Computed values

[DFT-r2SCAN] HfNb (space group No. 11): color coordinate L* = 78, CIE 1976 a* coordinate = 5, b* (CIELAB color) = 7, colour coordinate C* (CIELAB) = 9
[DFT-r2SCAN] Sc4Cu3Au2 (space group C2/m): color coordinate L* = 73, CIE 1976 a* coordinate = 5, b* (CIELAB color) = 6, colour coordinate C* (CIELAB) = 8
[DFT-r2SCAN] TiNbCAs (space group No. 187): color coordinate L* = 76, CIE 1976 a* coordinate = 3, b* (CIELAB color) = 0.00, colour coordinate C* (CIELAB) = 3
[DFT-r2SCAN] ZrCoB4 (space group No. 55): color coordinate L* = 72, CIE 1976 a* coordinate = 3, b* (CIELAB color) = 3, colour coordinate C* (CIELAB) = 5
[DFT-r2SCAN] VCoAl2 (space group No. 123): color coordinate L* = 76, CIE 1976 a* coordinate = 3, b* (CIELAB color) = 5, colour coordinate C* (CIELAB) = 6
[DFT-r2SCAN] RuB (space group No. 71): color coordinate L* = 68, CIE 1976 a* coordinate = 3, b* (CIELAB color) = -2, colour coordinate C* (CIELAB) = 3
[r2SCAN+rVV10] CrTe2 (space group No. 64): color coordinate L* = 66, CIE 1976 a* coordinate = -3, b* (CIELAB color) = -6, colour coordinate C* (CIELAB) = 7
[DFT-r2SCAN] SrGa2Si2 (space group No. 139): color coordinate L* = 79, CIE 1976 a* coordinate = 2, b* (CIELAB color) = -2, colour coordinate C* (CIELAB) = 3
[DFT-r2SCAN] Pd3Ag2Au4 (space group No. 12): color coordinate L* = 80, CIE 1976 a* coordinate = 1, b* (CIELAB color) = 5, colour coordinate C* (CIELAB) = 5
[r2SCAN+rVV10] TaWSe4 (space group No. 187): color coordinate L* = 65, CIE 1976 a* coordinate = 2, b* (CIELAB color) = -10, colour coordinate C* (CIELAB) = 10
[DFT-r2SCAN] MgRh4Zn2In (space group No. 123): color coordinate L* = 77, CIE 1976 a* coordinate = -1, b* (CIELAB color) = -1, colour coordinate C* (CIELAB) = 1
[DFT-r2SCAN] C15 TaCo2: color coordinate L* = 81, CIE 1976 a* coordinate = 2, b* (CIELAB color) = 2, colour coordinate C* (CIELAB) = 3
[DFT-r2SCAN] Ca2Al (space group I4/mmm): color coordinate L* = 84, CIE 1976 a* coordinate = 1, b* (CIELAB color) = 22, colour coordinate C* (CIELAB) = 22
[DFT-r2SCAN] LaNiAl9 (space group No. 194): color coordinate L* = 88, CIE 1976 a* coordinate = 0.00, b* (CIELAB color) = 3, colour coordinate C* (CIELAB) = 3
[DFT-r2SCAN] Hf2IrB2 (space group No. 127): color coordinate L* = 76, CIE 1976 a* coordinate = 1, b* (CIELAB color) = 8, colour coordinate C* (CIELAB) = 8
[DFT-r2SCAN] YTh2B6C3 (space group No. 191): color coordinate L* = 70, CIE 1976 a* coordinate = -1, b* (CIELAB color) = 2, colour coordinate C* (CIELAB) = 2